Calculated properties

Within rev-vdW-DF2//r2SCAN+rVV10, the reaction Si-H* + MoOCl4 → Si-MoOCl3* + HCl on H-passivated 4H-SiC(0001) with one H atom per top-layer Si (0.98 nm² periodic slab model) (remark: r2SCAN+rVV10 missed its lab check on barriers; a lower path may exist; a spin crossing wasn't calculated; an electron probably moves on adsorption; on the hexagonally stacked one of this polytype's two terraces) is found to have an activation barrier (from the adsorbed state) of 2.50 eV. A Cᵢ-In(Si) pair in Si (charge 0, spin 1/2, about Cs symmetry, nucleus: Si with 4 Si at 2.33 to 2.36 Å, 3.16 Å from the atom with the most spin, mean of 2 alike) was studied in r2SCAN on HSE06 geometries (remark: sensitive to the k-mesh; rough, as it's sensitive to the k-mesh; the isotropic part lacks core polarization), where its isotropic ²⁹Si hyperfine coupling a equals -35.5 MHz and its axial ²⁹Si hyperfine coupling b (A∥ = a + 2b) equals -4.76 MHz. Within ωB97M-V//ωB97X-D3(BJ), the gas-phase dissociation Zn(Me-amd)⁻ (rearranged) → Zn + Me-amd⁻ (Me-amd: N,N'-dimethylacetamidinato) (remark: not checked against measurements) is found to have a dissociation energy at 0 K of 0.80 eV. An Al atom (in C9H23Al2O2; bonded to 2 O and 2 C) of the adsorbed product of the step O-SiMe3* + [AlMe2(OiPr)]2 → O-Al2Me3(OiPr)2* + SiMe4 (earlier: SiMe3(NMe2) binds at O-H and loses NMe2 as HNMe2) on α-cristobalite SiO2(101) with 4.9 single silanols per nm² (coverage 0.61 per nm²) was studied in r2SCAN on r2SCAN+rVV10 geometries (remark: the product may have lower forms), where its Bader charge of Al (ground state) equals 2.36 e, its Bader charge of Al (with the core hole, counting its charge) equals 2.56 e and its adsorbate's gain of Bader electrons with the core hole (which overstates the charge transfer) equals 0.06.